## SnSi₂ (I4/mmm)
PET-OMAD-S (machine-learned potential) results
E_form: 0.31 eV/atom

## Zr₂CN (Pmmn)
DFT-LDA results
E_form: -1.75 eV/atom